Calculated properties

| Compound | Symmetry | Functional | Volume [Å³/atom] |
|---|---|---|---|
| trigonal TaNb2CN2 | P3m1, no. 156 | PBEsol | 10.8 |